gaseous GaMe3, name: trimethylgallium (TMGa) / ωB97M-V without VV10//ωB97X-D3(BJ) (remark: not checked against measurements) / mean static electronic polarizability ⟨α⟩ 10.3 Å^3
gaseous Zn(NCO)2, name: bis(isocyanato)zinc / PBE0-D3(BJ)//ωB97X-D3(BJ) (remark: not checked against measurements) / vertical ionization energy 10.42 eV / first adiabatic ionization energy 10.44 eV / vertical electron affinity 0.28 eV / electron affinity (adiabatic) 1.30 eV / anion vertical detachment energy 2.68 eV